Simulation summary

According to r2SCAN ΔSCF on r2SCAN+rVV10 geometries, a surface Hf atom (bonded to 6 O, and to F of the adsorbate; 1.0 Å below the adsorbate-free surface's top heavy atom) beside reacted ClF3 (split into ClF (on O) and 2 × F (on Hf)) on bare monoclinic HfO2(001) (coverage 0.95 per nm²) (remark: its lab check passed, but had no case like this; the surface is metastable, as it has a lower form; other products may be lower; less sure for a transition metal in a compound) has a hafnium 4f7/2 core-electron binding energy shift (ΔCEBE) from the same level in the substrate of -0.03 eV, a Hf 4f7/2 BE shift from the substrate line (initial-state part only) of -0.20 eV and a final-state (screening) contribution to the Hf 4f7/2 binding energy shift from the substrate line of 0.17 eV.